Simulation summary

AuAgSc₂ (Fm3̄m) was studied in DFT-r2SCAN, where its calculated band gap equals 0.00 eV.

Within HSEsol, LuScGa₆N₈ (C2/m) is found to have a calculated band gap of 0.97 eV.

HfSnS₄ (Cmmm) was studied in RPBE+SOC, where its calculated band gap equals 0.00 eV.

Measurements on In0.25Ga0.75As (alloy, F-43m) find a band gap of 1.18 eV (film, strained on GaAs, optical measurement). Within RPBE, luzonite-type In₀.₂₅Ga₀.₇₅As is found to have a calculated band gap of 0.00 eV.